Simulation summary

We ran DFT-HSE06 on orthorhombic Ag<sub>2</sub>GeS<sub>4</sub>Sr (I222) and found that its median of the energy distribution of optical transitions is 6.913 eV. When monoclinic Al<sub>4</sub>CdP<sub>4</sub>S (Cm) is calculated with r2SCAN0, the median of the energy distribution of optical transitions is 6.719 eV. We ran rev-vdW-DF2 on monoclinic As<sub>2</sub>SSe<sub>2</sub> (C2/m) and found that its median of the energy distribution of optical transitions is 2.141 eV. We ran DFT-PBEsol on Ag3AsS4 (Pmn21) and found that its median of the energy distribution of optical transitions is 3.553 eV.